DFT results

Task: estimate the r2SCAN+rVV10 result for C22H34Cu2I2O4S4 (#12).
Answer: nearest neighbours (H–C) 1.09 Å, nearest neighbours (C–C) 1.39 Å, nearest neighbours (C–O) 1.42 Å, nearest neighbours (C–S) 1.82 Å, nearest neighbours (Cu–S) 2.27 Å and nearest neighbours (Cu–I) 2.66 Å

Q: What does r2SCAN+rVV10 give for La5SnSb4 (#87)?
A: The nearest neighbours (La–Sb) is 3.24 Å and the nearest neighbours (La–Sn) is 3.26 Å.

Q: What does r2SCAN meta-GGA give for Sr2RhCu3Sn4 (P-4m2)?
A: The nearest neighbours (Cu–Sn) is 2.62 Å, the nearest neighbours (Rh–Sn) is 2.62 Å and the nearest neighbours (Sr–Sn) is 3.47 Å.

Task: estimate the r2SCAN+U+rVV10 result for ordered MnI1.5Br0.5 (#156).
Answer: nearest neighbours (Mn–Br) 2.75 Å and nearest neighbours (Mn–I) 2.90 Å

Q: What does r2SCAN+rVV10 give for Cs2CoMnS4 (Fddd)?
A: The nearest neighbours (Co–S) is 2.20 Å, the nearest neighbours (Mn–S) is 2.23 Å and the nearest neighbours (Cs–S) is 3.51 Å.

Task: estimate the r2SCAN+rVV10 result for C24H20N4 (#121).
Answer: nearest neighbours (C–H) 1.08 Å, nearest neighbours (C–C) 1.37 Å and nearest neighbours (C–N) 1.43 Å

Q: What does r2SCAN meta-GGA give for Ca2IrAu (#123)?
A: The nearest neighbours (Ca–Ir) is 2.94 Å and the nearest neighbours (Ca–Au) is 3.13 Å.

Q: What does r2SCAN+rVV10 give for RbCu2SbBr6 (R-3)?
A: The nearest neighbours (Cu–Br) is 2.34 Å, the nearest neighbours (Sb–Br) is 2.82 Å and the nearest neighbours (Rb–Br) is 3.36 Å.